| Formula | Space group | System | Method | Electronic density of states near the Fermi level (within about 0.4 eV) [states/eV per atom] |
|---|---|---|---|---|
| trigonal TaHf<sub>2</sub>S<sub>2</sub>Se<sub>4</sub> | P3m1 | - | r2SCAN+rVV10+SOC | 0.268 |
| monoclinic Zn<sub>9</sub>Ag<sub>2</sub>Ca | C2/m | neutral point defect V<sub>Zn</sub> (site 2 of 3), calculated in a cell of 36 atoms | DFT-r2SCAN | 0.271 |